DFT results

With r²SCAN, we obtain for Y2Pt3ZnSn4 (P-4m2) a Pt–Sn nearest-neighbor distance of 2.58 Å, a Zn–Sn nearest-neighbor distance of 2.68 Å and an Y–Sn nearest-neighbor distance of 3.28 Å.